First-principles data

We ran r2SCAN+rVV10 on orthorhombic C9H11ClCuN6 (Pmn21) and found that its quadrupole coupling size (Cl) is 3.72 MHz and its highest NQR line (Cl) is 2.03 MHz. When orthorhombic Rb-Na-In-Bi compound Rb2NaInBi2 (Ibam) is calculated with r2SCAN+rVV10, the mean Bader basin volume (Rb) is 33.4 Å³, the mean Bader basin volume (Na) is 11.1 Å³, the mean Bader basin volume (In) is 27.7 Å³ and the mean Bader basin volume (Bi) is 60.7 Å³. We ran r2SCAN+U on Mg30CoAlO32 (P4/mmm) and found that its bulk over shear modulus is 1.28, its longitudinal sound speed is 9.61 km/s, its transverse sound speed is 5.95 km/s, its mean sound speed is 6.56 km/s, its Debye temperature is 929 K and its minimum lattice thermal conductivity is 2.7 W/(m K). We ran r²SCAN on monoclinic Y-Sc compound YSc2 (Cm) and found that its electrons per atom (filled shells, Y 4d) is 2.3, its band centre from the Fermi level (filled shells, Y 4d) is -1.10 eV, its electrons per atom (filled shells, Sc 3d) is 1.8 and its band centre from the Fermi level (filled shells, Sc 3d) is -0.89 eV.